DFT results

Zr2NbVC2N2 in Pmm2, 1 + 1 superlattice by DFT-r2SCAN -> volumetric mass density 7.007 g/cm^3, mean distance to the closest neighbouring atom 2.197 Å, unit-cell parameter a 3.085 Å, cell parameter along the b axis 5.350 Å, c 5.432 Å, average distance from Nb to its 6 nearest neighbors 2.274 Å
AlCd2Mg in No. 63 by DFT-PBEsol -> volumetric mass density 5.726 g/cm^3